First-principles data

Fm-3m CsH(110) on Immm RbO(011) / r2SCAN+rVV10 / work of separation: 0.270 J/m² / shortest distance across: 2.97 Å / interface dipole: 0.791 eV
tetragonal SnO₂(101)/rhombohedral Sb₂Te₃(0001) interface / r2SCAN+rVV10 with HSE06 band edges / valence offset (film less substrate): -2.81 eV / conduction offset (film less substrate): -0.172 eV
orthorhombic AuSn₄(010) on a cubic CdO(100) substrate / r2SCAN+rVV10 / shortest distance across: 2.22 Å / interface dipole: 0.727 eV
cubic RhSi(100) on a rhombohedral RbIO₃(11-20) substrate, coincidence cell 2 / r2SCAN+rVV10 (remark: this method failed a lab check: work of separation) / work of separation: 1.22 J/m²
cubic CaS(100)/hexagonal CaAgP(10-10) interface / r2SCAN+rVV10 with HSE06 band edges / valence offset (film less substrate): -2.94 eV / conduction offset (film less substrate): 0.314 eV
La₃BiO₆ (space group Ia-3) / DFT-r2SCAN (remark: the crystal is unstable) / energy given off on taking up solid Al: 5.91 eV per Al atom
InP₀.₉₃₇₅Sb₀.₀₆₂₅/CdS heterojunction grown on InP₀.₉₃₇₅Sb₀.₀₆₂₅(110) / HSE06+SOC (remark: this method failed a lab check: barrier for electrons) / electron barrier from the first layer into the second: -0.134 eV
orthorhombic Ta₃N₅(110)/tetragonal AgTcO₄(001) interface / r2SCAN+rVV10 with HSE06 band edges / valence offset (film less substrate): 1.87 eV / conduction offset (film less substrate): 1.59 eV
hexagonal NbSi₂(10-10) on a tetragonal AgInSe₂(101) substrate / r2SCAN+rVV10 / shortest distance across: 2.34 Å / interface dipole: -1.49 eV
orthorhombic Nb₅B₆(010) on hexagonal MoS₂(0001) / r2SCAN+rVV10 with HSE06 band edges (remark: this method failed a lab check: a barrier's change between two metals on one substrate) / electron barrier: 0.580 eV / hole barrier: 0.866 eV
orthorhombic YF₃(010)/tetragonal ZrO₂(100) interface / r2SCAN+rVV10 with HSE06 band edges / valence offset (film less substrate): -2.22 eV / conduction offset (film less substrate): 2.41 eV
orthorhombic Ag₂GeO₃(001)/trigonal SiO₂(01-11) interface, coincidence cell 2 / r2SCAN+rVV10 with HSE06 band edges / valence offset (film less substrate): 2.76 eV / conduction offset (film less substrate): -3.87 eV
Fm-3m LaH2(111) on P-3m1 Co2AlSi2(0001) / r2SCAN+rVV10 / work of separation: 2.69 J/m² / shortest distance across: 1.75 Å / contact potential: -2.37 eV
hexagonal Mg(0001) on a monoclinic La₂Si₂O₇(011) substrate / r2SCAN+rVV10 / shortest distance across: 1.99 Å / interface dipole: 2.44 eV
a-SiO₂/a-HfO₂ heterostructure with a ternary oxide interlayer of 75 cation% Ta and 25 cation% Po / DFT-r2SCAN (remark: a learned potential made the glass) / added thickness: 3.25 Å / energy per cation from its crystalline oxide: 0.138 eV
ordered MgGeAs₀.₅P₁.₅ (space group C2) / DFT-r2SCAN / net moment: 0.00 μB/atom